Computed values

crystal & symmetry & case & method & MLIP-BTE ⟨κ$_{lat}$⟩ at 300 K [W/(m·K)] & MLIP-BTE lattice thermal conductivity κ$_{L}$ in the best-conducting direction at 300 K [W/(m·K)] & MLIP-BTE phonon thermal conductivity at 300 K, minimised over all directions [W/(m·K)] & max/min LTC anisotropy at 300 K (MLIP-BTE) & directionally averaged lattice thermal conductivity κ$_{L}$ of the isotopically pure crystal at 300 K from the phonon BTE with an ML potential [W/(m·K)] & average fractional linewidth Γ/ω at T = 300 K from the phonon BTE with an ML potential [%] \\
\hline
TlAgS$_{2}$ & I$\bar{4}$2d & temperature: 300 & Boltzmann equation in PET-MAD, on a structure that the potential relaxed and DFT didn't & 1.28 & 1.44 & 1.21 & 1.19 & 1.29 & 3.60 \\